Computed values

- Zn$_{2}$Cd$_{3}$S$_{3}$Te$_{2}$ [Cm], point defect Ga$_\text{Cd}$ (site 3 of 3), 1 in every 9 substituted: LDA (remark: doubtful: it includes the strain energy of another functional's geometry) ΔE$_{sub}$ 0.9 eV
- Ti$_{3}$Mn$_{8}$Al intermetallic [P3m1], point defect V$_\text{Ti}$ (q = 0) (next to 1 Al, 12 Mn and 3 Ti), relative to the pure elements, supercell of 36 atoms: r2SCAN (remark: doubtful: a missing or small moment may come from starting with too little spin, or none) E$_{form}$ 4.3 eV
- IrCoNi2Al4 [I4mm], neutral Ni vacancy (14-fold site), 32-atom cell, from the pure elements: BLYP (remark: doubtful: it includes the strain energy of another functional's geometry) E$_{form}$ 0.4 eV
- Y7Pd2S2 [Imm2]: r2SCAN+SOC density of states N(E) averaged over approximately E$_{F}$ ± 0.4 eV 0.832 states/eV per atom
- NiSb$_{2}$O$_{6}$(100) surface [P4$_{2}$/mnm], film 4.7 angstroms in thickness: r2SCAN largest single-site spin moment (m$_{max}$) 1.670 μB
- SnZnPb$_{2}$Se$_{2}$Te$_{2}$ [P-1]: r2SCAN ρ$_{calc}$ 7.284 g cm⁻³, average nearest-neighbour interatomic distance 2.961 Å, lattice constant a 8.616 Å, unit-cell parameter b 8.643 Å, lattice constant c 8.704 Å, mean nearest-neighbour (NN) distance of tin for a coordination number of 6 3.036 Å
- cadmium zinc selenide (CdZn$_{2}$Se$_{3}$) [Cc], (010) facet, film 12.3 angstroms in thickness: PBEsol electron affinity (EA) 4.2 eV
- Ru3CoAl4 [I4/mmm], (100) surface, 6.2 Å film: SevenNet-l3i5 (machine-learned potential) γ$_{surf}$ 2.2 J/m^2
- CaNbRh$_{2}$ intermetallic, (110)-cut slab, ≈9-Å-thick layer with the outermost Ca substituted by Li, indices in the ordered crystal's lattice basis: HSE06 work function φ 4.0 eV
- calcium yttrium oxide (CaY$_{2}$O$_{2}$) [I4/mmm], (100) facet, film 9.7 angstroms in thickness: PBEsol (remark: doubtful) density of states N(E) averaged over approximately E$_{F}$ ± 0.2 eV 0.662 states/eV per atom
- manganese iron fluoride (MnFe$_{2}$F$_{8}$) [I-42m], (101) facet, film 13.0 angstroms in thickness: r2SCAN (remark: not the ground state) ionization potential 7.5 eV
- AgRhF5 [C2/c]: r2SCAN lattice constant a 7.642 Å, unit-cell parameter b 7.729 Å, lattice constant c 7.382 Å
- PdAg$_{3}$ intermetallic [P6$_{3}$/mmc]: r2SCAN density of states N(E) averaged over approximately E$_{F}$ ± 0.4 eV 0.266 states/eV per atom
- Na$_{2}$GeO$_{3}$ [Cm], point defect V$_\text{Na}$ (q = 0), relative to the pure elements, supercell of 36 atoms: r2SCAN E$_{form}$ 5.0 eV
- niobium tungsten aluminum carbide (Nb$_{2}$WAlC$_{2}$) [P6$_{3}$mc], point defect Fe$_\text{Al}$, 1 in every 8 substituted: r2SCAN lattice constant a 3.075 Å, lattice constant c 19.04 Å, ⟨d$_{NN}$⟩ (dopant site, 12-fold coordination) 2.953 Å, atomic volume change ΔΩ/Ω$_{0}$ -0.173 %
- titanium antimonide (Ti$_{5}$Sb$_{3}$) [I4/mcm], (101) facet, film 9.6 angstroms in thickness: LDA (remark: doubtful: it includes the strain energy of another functional's geometry) γ$_{surf}$ 1.2 J/m^2
- AlPS$_{4}$ [C2/m], two-dimensional (2D) nanosheet, thickness 1 layer: r2SCAN+D3(BJ) electron affinity (EA) 3.9 eV
- Cs2NaNbOF5 [I4mm], neutral F vacancy (next to 1 Na and 1 Nb), 30-atom cell: r2SCAN average nearest-neighbor outward relaxation at the defect site 0.268 Å, maximum host-atom displacement 0.292 Å
- vanadium manganese cobalt silicide (V$_{2}$Mn$_{3}$CoSi$_{2}$) [R3m], point defect Ni$_\text{Co}$, 1 in every 4 substituted: r2SCAN+rVV10 ΔE$_{sub}$ 0.5 eV
- ZnTi$_{2}$N MAX phase, point defect C$_\text{N}$, 1 in every 8 substituted: HSE06 ΔE$_{sub}$ 1.6 eV
- EuCo2Si2 [I4/mmm]: SevenNet-l3i5 (machine-learned potential) G$_{Hill}$ 58.64 GPa, aggregate Young's modulus Y (VRH) 151.0 GPa, elastic constant C$_{11}$ 203.1 GPa, elastic constant C$_{12}$ 78.14 GPa, elastic constant C$_{13}$ 88.04 GPa, elastic constant C$_{33}$ 157.1 GPa
- TlCuHfS3 [Cmcm], (110) surface, 3.5 Å film: vdW-DF3-opt2 (remark: doubtful: it includes the strain energy of another functional's geometry) γ$_{surf}$ 1.0 J/m^2
- cobalt telluride (CoTe) [P4/nmm]: r2SCAN+rVV10 density of states N(E) averaged over approximately E$_{F}$ ± 0.2 eV 0.850 states/eV per atom, Fermi velocity averaged over the Fermi surface 3.370 10⁵ m/s
- NiSi [Pmmn], Zn substituting for Si, 1 in 16: r2SCAN density of states N(E) averaged over approximately E$_{F}$ ± 0.4 eV 0.216 states/eV per atom
- Ag4Cu [P4/nmm], (100) surface, 11.4 Å film: r2SCAN average nearest-neighbour interatomic distance 2.698 Å, height difference between the highest and lowest nuclei in the film 10.14 Å, shortest interatomic distance 2.455 Å
- TaSn intermetallic [P2$_{1}$3], (001) facet, film 10.8 angstroms in thickness: HSE03 work function φ 4.1 eV
- TlSr$_{2}$SbO$_{6}$ [R-3], point defect V$_\text{O}$ (q = 0), periodic cell with 30 atoms: HISS calculated widest gap in the density of states around E$_{F}$ 1.468 eV, calculated E$_{LUMO}$ − E$_{HOMO}$ 1.468 eV
- WAl$_{12}$ intermetallic [Im-3], point defect Zn$_\text{Al}$, 1 in every 24 substituted: HSE06 density of states N(E) averaged over approximately E$_{F}$ ± 0.4 eV 0.306 states/eV per atom
- RuCs$_{2}$O$_{2}$Cl$_{4}$ [I4/mmm]: HISS+SOC calculated smallest valence-to-conduction band gap at the same k-point 4.027 eV
- magnesium tin zinc oxide (MgSnZn$_{2}$O$_{4}$) [Cm], (010) facet, film 8.4 angstroms in thickness: HSE12 (remark: doubtful: the cells may differ in a second way, such as a distortion that only some of them made, so their differences needn't come from the stated change) calculated smallest valence-to-conduction band gap at the same k-point 2.208 eV
- CuC$_{4}$N$_{2}$H$_{4}$Cl$_{2}$, point defect Cd$_\text{Cu}$ in a sheet, 1 in every 4 substituted: r2SCAN ionization potential 5.9 eV
- Na2CS3 [C2/c]: HSE06 calculated widest gap in the density of states around E$_{F}$ 2.207 eV, calculated E$_{LUMO}$ − E$_{HOMO}$ 2.207 eV